DFT results

CuHg2AlSe4 (space group I-42m, tetragonal) / DFT-r2SCAN / largest normal-mode wavenumber at the simulation cell's Brillouin-zone center 335.4 1/cm
TeCl (space group C2/m, monoclinic) / HSE06+D3(BJ) / largest normal-mode wavenumber at the simulation cell's Brillouin-zone center 325.5 1/cm
Cd2HgS2Se (space group Cm, monoclinic) / DFT-HSE06 / largest normal-mode wavenumber at the simulation cell's Brillouin-zone center 281.9 1/cm
FeC4O4 (space group Ibam) / r2SCAN+rVV10 / largest normal-mode wavenumber at the simulation cell's Brillouin-zone center 2174 1/cm
CdIn2Te2Se2 (space group C2, monoclinic) / DFT-PBEsol / largest normal-mode wavenumber at the simulation cell's Brillouin-zone center 195.4 1/cm / harmonic average of the effective mass of holes over crystal directions 0.150 m0
RbSrCaO6I (space group R3, rhombohedral) / DFT-r2SCAN / largest normal-mode wavenumber at the simulation cell's Brillouin-zone center 723.9 1/cm / E_mix (ref. RbSr2O6I and RbCa2O6I, both R-3) 10.88 meV/atom
Cu2GaAlO4 (space group I-4) / SevenNet-0 (machine-learned potential) / largest normal-mode wavenumber at the simulation cell's Brillouin-zone center 679.5 1/cm
Sr2HgF6 (space group Immm, orthorhombic) / SevenNet-0 (machine-learned potential) / largest normal-mode wavenumber at the simulation cell's Brillouin-zone center 344.6 1/cm
SrMg2PAs (space group Cm) / DFT-PBEsol / largest normal-mode wavenumber at the simulation cell's Brillouin-zone center 328.1 1/cm
Nb2CrCN2 (space group Pm) / PET-OMat-S (machine-learned potential) / largest normal-mode wavenumber at the simulation cell's Brillouin-zone center 690.8 1/cm
ScAl3N4 (space group Amm2, orthorhombic) / DFT (LDA) / largest normal-mode wavenumber at the simulation cell's Brillouin-zone center 814.1 1/cm
Mg2Cd2Zn2Se3S3 (space group P1, triclinic) / DFT-PBEsol / largest normal-mode wavenumber at the simulation cell's Brillouin-zone center 346.7 1/cm / E_mix (ref. MgCdZnSe3 and MgCdZnS3, both Cm) 1.646 meV/atom / harmonic average of the effective mass of holes over crystal directions 0.359 m0